First-principles data

formula & symmetry & system & functional & surface energy σ [J/m2] \\
\hline
WNiPd & Pmmn & (102) surface, no spin & DFT (r2SCAN) & 2.36 \\
Si2Ta3Ti(0 0 1) surface & F222 & - & DFT (r2SCAN) & 2.78 \\